DFT results

Within DFT (LDA), a sheet of Ga3TeSeS (Cm) (1 layer) is found to have a computed smallest direct gap of 1.394 eV.